c-[CCCHCHCH]* → CCHCHCHC* on Ru(101̄1)
functional: harmonic transition-state theory on RPBE//rev-vdW-DF2
remark: no saddle, as the path falls straight to the products
log10(k_f/s⁻¹) at 200 °C: 9.5
log10(k_f/s⁻¹) at 300 °C: 10.3
log10(k_f/s⁻¹) at 400 °C: 10.9
300 °C reverse rate constant, log10(k/s⁻¹): 1.2

the reaction BOH* → OH* + B* on Mo(321)
functional: harmonic transition-state theory on r2SCAN+rVV10//rev-vdW-DF2
remark: the same calculation in rev-vdW-DF2 missed its lab check on barriers
log10(k_f/s⁻¹) at 200 °C: 6.5
log10(k_f/s⁻¹) at 300 °C: 7.6
log10(k_f/s⁻¹) at 400 °C: 8.4
log10 of the reverse rate constant in s⁻¹ at 300 °C, per site at unit coverages: 3.5

RhI* dissociation to Rh* and I* on the Rh(111) surface
functional: harmonic transition-state theory on r2SCAN+rVV10//rev-vdW-DF2
remark: the same calculation in rev-vdW-DF2 missed its lab check on barriers; the slab's lower magnetic state isn't used
log10(k_f/s⁻¹) at 200 °C: 10.5
log10(k_f/s⁻¹) at 300 °C: 10.8
log10(k_f/s⁻¹) at 400 °C: 11.0
log10 of the reverse rate constant in s⁻¹ at 300 °C, per site at unit coverages: 11.2